First-principles data

Mg-decorated Σ5(001) twist GB in fcc-Ir, substituting for Ir, 1.35 solute atoms per nm² / r²SCAN / minimum Mg-Ir internuclear distance 2.78 Å / Bader charge of the Mg solute 1.65 e / segregation-induced normal expansion of the grain boundary, relative to the undecorated boundary 0.01 Å